{"compound": "amorphous InGaZnO4 cooled from the melt at 3 K/ps", "system": "nearest metal to an H on metal at interstitial H (charge -1)", "method": "HSE06 ΔSCF on r2SCAN geometries", "remark": "not checked against measurements; a learned potential made the glass; without the cell's charged background, about 0.2 eV higher per unit of positive charge; some sites include a lasting rearrangement of the glass; most sites probably have a lower form", "Ga 2p core-level shift (CLS) averaged over 6 Ga sites and referenced to the mean Ga binding energy in the defect-free film [eV]": -0.26, "lowest Ga 2p binding energy shift among 6 Ga sites with respect to the Ga average in the defect-free film [eV]": -0.44, "Ga 2p core-level shift (CLS) from the mean Ga 2p BE of the defect-free film, maximum across the 6 sites that are Ga [eV]": -0.12}